Computed values

| formula | symmetry | method | ⟨γ⟩_Wulff [J/m²] | proportion of the equilibrium particle surface occupied by the dominant facet type [%] | flatness of the Wulff construction | elongation of the Wulff polyhedron | ECS sphericity | formation energy ΔEf for a 5 nm crystallite [eV atom⁻¹] |
|---|---|---|---|---|---|---|---|---|
| KNaBaCu4O8 | Pmmn, no. 59 | DFT-r2SCAN | 0.41 | 66 | 1.55 | 2.6 | 0.76 | -1.199 |